Relaxed structures from a DFT study of anatase TiO2 with 1 V for Ti and 1 N for O in 16 formula units; lowest arrangement found, stress-free

They can include metastable forms, forms that only their symmetry keeps from distorting, and reference structures, such as a clean host or a free molecule. Many lattices were held, and may come from another functional. Learned potentials proposed many of the starting structures, and made any amorphous part.

A crystal, started in the anatase structure (Ti15VNO31), loosely relaxed in PBEsol with the lattice free:
{"group": "Pm", "cell": {"a": 7.583, "b": 7.515, "c": 9.504, "beta": 90.22}, "sites": [["N", "1a", 0.5026, 0, 0.5503], ["O", "1a", 0.0026, 0, 0.9622], ["O", "1a", 0.247, 0, 0.2938], ["O", "1a", 0.2538, 0, 0.7154], ["O", "1a", 0.4941, 0, 0.9619], ["O", "1a", 0.7504, 0, 0.7211], ["O", "1a", 0.7514, 0, 0.2933], ["O", "1a", 0.9991, 0, 0.5502], ["O", "1b", 0.0001, 0.5, 0.5423], ["O", "1b", 0.2497, 0.5, 0.2928], ["O", "1b", 0.2507, 0.5, 0.7087], ["O", "1b", 0.4983, 0.5, 0.9516], ["O", "1b", 0.5001, 0.5, 0.5404], ["O", "1b", 0.7482, 0.5, 0.2912], ["O", "1b", 0.7505, 0.5, 0.7077], ["O", "1b", 0.9967, 0.5, 0.9592], ["O", "2c", 0.2484, 0.2539, 0.0423], ["O", "2c", 0.2496, 0.2493, 0.4595], ["O", "2c", 0.4987, 0.2483, 0.2076], ["O", "2c", 0.5023, 0.2434, 0.787], ["O", "2c", 0.7474, 0.2499, 0.0416], ["O", "2c", 0.7505, 0.2501, 0.4584], ["O", "2c", 0.9986, 0.2506, 0.2087], ["O", "2c", 0, 0.2506, 0.7934], ["Ti", "1a", 0.0202, 0, 0.7551], ["Ti", "1a", 0.246, 0, 0.502], ["Ti", "1a", 0.7541, 0, 0.4967], ["Ti", "1b", 0.0016, 0.5, 0.7498], ["Ti", "1b", 0.2507, 0.5, 0.5015], ["Ti", "1b", 0.5017, 0.5, 0.7491], ["Ti", "1b", 0.7504, 0.5, 0.5015], ["Ti", "2c", 0.2502, 0.2503, 0.2487], ["Ti", "2c", 0.4961, 0.2443, 0.9964], ["Ti", "2c", 0.7471, 0.2517, 0.2474], ["Ti", "2c", 0.997, 0.2509, 0.0024], ["V", "1a", 0.5222, 0, 0.7309]]}

A crystal, started in the anatase structure (Ti15VNO31), relaxed in PBEsol with the lattice free:
{"group": "Pm", "cell": {"a": 7.588, "b": 7.519, "c": 9.496, "beta": 90.17}, "sites": [["N", "1a", 0.9981, 0, 0.4718], ["O", "1a", 0.2469, 0, 0.2925], ["O", "1a", 0.2546, 0, 0.7111], ["O", "1a", 0.4989, 0, 0.4561], ["O", "1a", 0.4999, 0, 0.0417], ["O", "1a", 0.7463, 0, 0.7028], ["O", "1a", 0.7523, 0, 0.2998], ["O", "1a", 0.9977, 0, 0.0424], ["O", "1b", 0.0007, 0.5, 0.457], ["O", "1b", 0.2476, 0.5, 0.7093], ["O", "1b", 0.2499, 0.5, 0.2912], ["O", "1b", 0.4996, 0.5, 0.0424], ["O", "1b", 0.5001, 0.5, 0.4581], ["O", "1b", 0.7485, 0.5, 0.7041], ["O", "1b", 0.7498, 0.5, 0.2907], ["O", "1b", 0.9987, 0.5, 0.0405], ["O", "2c", 0.2487, 0.2496, 0.9585], ["O", "2c", 0.25, 0.251, 0.5429], ["O", "2c", 0.4988, 0.2524, 0.7915], ["O", "2c", 0.5012, 0.2488, 0.2089], ["O", "2c", 0.7488, 0.2488, 0.9562], ["O", "2c", 0.7513, 0.2467, 0.5379], ["O", "2c", 0.9975, 0.2499, 0.2077], ["O", "2c", 0.9978, 0.2487, 0.7908], ["Ti", "1a", 0.0004, 0, 0.2483], ["Ti", "1a", 0.2665, 0, 0.5051], ["Ti", "1a", 0.4918, 0, 0.2548], ["Ti", "1b", 0.0002, 0.5, 0.251], ["Ti", "1b", 0.252, 0.5, 0.499], ["Ti", "1b", 0.5005, 0.5, 0.2504], ["Ti", "1b", 0.7517, 0.5, 0.4981], ["Ti", "2c", 0.2471, 0.2511, 0.7518], ["Ti", "2c", 0.5003, 0.2489, 0.9989], ["Ti", "2c", 0.7458, 0.2477, 0.7466], ["Ti", "2c", 0.9978, 0.251, 0.9973], ["V", "1a", 0.7823, 0, 0.4933]]}

A crystal, started in the anatase structure (Ti15VNO31), relaxed in r2SCAN+rVV10 with the lattice free:
{"group": "Pm", "cell": {"a": 7.593, "b": 7.531, "c": 9.476, "beta": 90.2}, "sites": [["N", "1a", 0.9972, 0, 0.4729], ["O", "1a", 0.2473, 0, 0.2924], ["O", "1a", 0.255, 0, 0.7115], ["O", "1a", 0.4994, 0, 0.4568], ["O", "1a", 0.4996, 0, 0.0413], ["O", "1a", 0.7461, 0, 0.7035], ["O", "1a", 0.7527, 0, 0.299], ["O", "1a", 0.9978, 0, 0.0419], ["O", "1b", 0.0008, 0.5, 0.4575], ["O", "1b", 0.2469, 0.5, 0.7097], ["O", "1b", 0.25, 0.5, 0.2907], ["O", "1b", 0.4996, 0.5, 0.042], ["O", "1b", 0.5002, 0.5, 0.4585], ["O", "1b", 0.7489, 0.5, 0.7047], ["O", "1b", 0.7499, 0.5, 0.2903], ["O", "1b", 0.9983, 0.5, 0.0399], ["O", "2c", 0.2485, 0.2498, 0.9589], ["O", "2c", 0.2505, 0.251, 0.5424], ["O", "2c", 0.4986, 0.2527, 0.7911], ["O", "2c", 0.5013, 0.2488, 0.2094], ["O", "2c", 0.7487, 0.2487, 0.9567], ["O", "2c", 0.7505, 0.2469, 0.5376], ["O", "2c", 0.9976, 0.2482, 0.7903], ["O", "2c", 0.9979, 0.25, 0.2081], ["Ti", "1a", 0.0011, 0, 0.2478], ["Ti", "1a", 0.2672, 0, 0.5049], ["Ti", "1a", 0.4934, 0, 0.2547], ["Ti", "1b", 0.0001, 0.5, 0.2508], ["Ti", "1b", 0.2522, 0.5, 0.4992], ["Ti", "1b", 0.5003, 0.5, 0.2503], ["Ti", "1b", 0.7519, 0.5, 0.4983], ["Ti", "2c", 0.2467, 0.251, 0.7516], ["Ti", "2c", 0.5001, 0.249, 0.9991], ["Ti", "2c", 0.7452, 0.2476, 0.7465], ["Ti", "2c", 0.9975, 0.2511, 0.9973], ["V", "1a", 0.7826, 0, 0.4937]]}

A crystal, started in the anatase structure (Ti15VNO31), relaxed in LDA with the lattice free:
{"group": "Pm", "cell": {"a": 7.527, "b": 7.465, "c": 9.406, "beta": 90.23}, "sites": [["N", "1a", 0.9981, 0, 0.4716], ["O", "1a", 0.2481, 0, 0.2924], ["O", "1a", 0.2546, 0, 0.7115], ["O", "1a", 0.5001, 0, 0.0415], ["O", "1a", 0.5007, 0, 0.4572], ["O", "1a", 0.7455, 0, 0.7027], ["O", "1a", 0.7523, 0, 0.2988], ["O", "1a", 0.998, 0, 0.0422], ["O", "1b", 0.0007, 0.5, 0.4576], ["O", "1b", 0.2471, 0.5, 0.7095], ["O", "1b", 0.2498, 0.5, 0.2906], ["O", "1b", 0.4995, 0.5, 0.0418], ["O", "1b", 0.5001, 0.5, 0.4586], ["O", "1b", 0.7485, 0.5, 0.7046], ["O", "1b", 0.7498, 0.5, 0.2903], ["O", "1b", 0.9986, 0.5, 0.0403], ["O", "2c", 0.2486, 0.2495, 0.959], ["O", "2c", 0.2499, 0.2508, 0.5424], ["O", "2c", 0.4985, 0.2528, 0.791], ["O", "2c", 0.5016, 0.249, 0.2092], ["O", "2c", 0.7488, 0.2486, 0.9565], ["O", "2c", 0.751, 0.2466, 0.5373], ["O", "2c", 0.9975, 0.2484, 0.7903], ["O", "2c", 0.9976, 0.2498, 0.2082], ["Ti", "1a", 0.0012, 0, 0.2495], ["Ti", "1a", 0.2666, 0, 0.5046], ["Ti", "1a", 0.4939, 0, 0.2545], ["Ti", "1b", 0.2516, 0.5, 0.4992], ["Ti", "1b", 0.5001, 0.5, 0.2504], ["Ti", "1b", 0.7515, 0.5, 0.4981], ["Ti", "1b", 0, 0.5, 0.2507], ["Ti", "2c", 0.2469, 0.2509, 0.7515], ["Ti", "2c", 0.5001, 0.2491, 0.999], ["Ti", "2c", 0.7457, 0.2479, 0.7468], ["Ti", "2c", 0.9979, 0.2506, 0.9977], ["V", "1a", 0.7807, 0, 0.4938]]}
